compound & symmetry & method & result \\
\hline
triclinic francium bismuth oxide (Fr$_{2}$Bi$_{2}$O$_{5}$) & P1 & r2SCAN & avg. Bader vol. (Fr) 40.5 Å3; avg. Bader vol. (Bi) 20.1 Å3; avg. Bader vol. (O) 17.9 Å3 \\
orthorhombic C$_{2}$H$_{6}$Br$_{3}$InSe & Pnma & r2SCAN+rVV10 & avg. Bader vol. (In) 18.9 Å3; avg. Bader vol. (C) 11.2 Å3; avg. Bader vol. (H) 6.2 Å3; avg. Bader vol. (Se) 25.7 Å3; avg. Bader vol. (Br) 39.1 Å3 \\
monoclinic MgCo$_{3}$P$_{8}$O$_{24}$ & C2 & r2SCAN+U & avg. Bader vol. (Mg) 4.7 Å3; avg. Bader vol. (Co) 9.1 Å3; avg. Bader vol. (P) 2.8 Å3; avg. Bader vol. (O) 15.5 Å3 \\
tetragonal SrY$_{2}$Zn$_{3}$ intermetallic & P4/mmm & r2SCAN & avg. Bader vol. (Sr) 21.3 Å3; avg. Bader vol. (Y) 17.9 Å3; avg. Bader vol. (Zn) 30.1 Å3 \\
La4MgAl & C2/m & r2SCAN & avg. Bader vol. (La) 32.9 Å3; avg. Bader vol. (Mg) 28.6 Å3; avg. Bader vol. (Al) 34.9 Å3 \\
rhombohedral Ag$_{4}$GeSb$_{3}$Te$_{8}$ & R$\bar{3}$m & r2SCAN+rVV10 & avg. Bader vol. (Ag) 20.4 Å3; avg. Bader vol. (Ge) 20.4 Å3; avg. Bader vol. (Sb) 25.1 Å3; avg. Bader vol. (Te) 31.9 Å3 \\
monoclinic Fe$_{8}$Co$_{2}$Rh intermetallic & C2/m & r2SCAN & avg. Bader vol. (Fe) 11.4 Å3; avg. Bader vol. (Co) 11.9 Å3; avg. Bader vol. (Rh) 16.1 Å3 \\
monoclinic C$_{16}$H$_{12}$ClNO$_{2}$S & Cc & r2SCAN+rVV10 & avg. Bader vol. (C) 9.9 Å3; avg. Bader vol. (H) 6.1 Å3; avg. Bader vol. (O) 18.1 Å3; avg. Bader vol. (N) 12.8 Å3; avg. Bader vol. (S) 27.4 Å3; avg. Bader vol. (Cl) 28.5 Å3 \\
Pd4Pt5Cu & P4/mmm & r2SCAN & avg. Bader vol. (Pd) 13.9 Å3; avg. Bader vol. (Pt) 16.4 Å3; avg. Bader vol. (Cu) 10.0 Å3 \\
rhombohedral Y$_{3}$AgAl$_{8}$ intermetallic & R3m & r2SCAN & avg. Bader vol. (Y) 16.9 Å3; avg. Bader vol. (Ag) 22.8 Å3; avg. Bader vol. (Al) 20.4 Å3 \\
monoclinic potassium yttrium uranium sulfide (K$_{3}$YU$_{2}$S$_{6}$) & C2/m & r2SCAN+rVV10 & avg. Bader vol. (K) 20.8 Å3; avg. Bader vol. (Y) 14.9 Å3; avg. Bader vol. (U) 21.6 Å3; avg. Bader vol. (S) 32.9 Å3 \\
monoclinic hafnium palladium silicide (HfPdSi) & P2$_{1}$/m & r2SCAN & avg. Bader vol. (Hf) 13.6 Å3; avg. Bader vol. (Pd) 18.1 Å3; avg. Bader vol. (Si) 16.4 Å3 \\